Calculated properties

With r²SCAN, we obtain for the hafnium gallium carbide Hf₂GaC in P6₃/mmc a density ρ of 11.24 g/cm3, a signed distance to the hull of all other phases (positive above) of 20 meV/atom, a cohesive energy of 6.64 eV/atom and a N(EF) of 0.25 per eV per atom.

Calculations on LaNiGa intermetallic in P2₁/c with r²SCAN+rVV10 yield a shear modulus μ of 26 GPa and an elastic modulus (E) of 69 GPa.

Calculations on spinel ZnIn2O4 in Fd-3m with r²SCAN for the defects, against the other code's G0W0 band edges yield a p-type Fermi-level pinning energy relative to the G₀W₀ valence band maximum of 2.43 eV and a depth of the n-type pinning level below the G₀W₀ quasiparticle CBM of -0.96 eV.

With r²SCAN+rVV10, we obtain for the Clᵢ defect in bismuth indium telluride BiIn₃Te₂ in I4/mmm (remark: sensitive to the k-mesh, with the framework broken) an interstitial chlorine binding energy of 0.10 eV.

With r²SCAN+rVV10, we obtain for a (3 0 1)-oriented surface of Mg₈Al intermetallic in I4/mmm a work function φ of 3.9 eV.

With r²SCAN, we obtain for the (211) surface of Mg15PdS16 in Im-3m a surface energy σ of 1.1 J/m².

Calculations on the yttrium manganese tungsten oxide YMnW₂O₈ in Pc with r²SCAN+U yield a volume of 12 Å³/atom.

Calculations on magnesite (MgCO₃) with r²SCAN yield a separation between the STH level and the top of the valence band of 2.18 eV and a self-trapping energy EST of a hole of 0.871 eV.